Calculated properties

In4AlN5 in C2/m
functional: DFT (PBEsol)
bulk modulus B_0: 192 GPa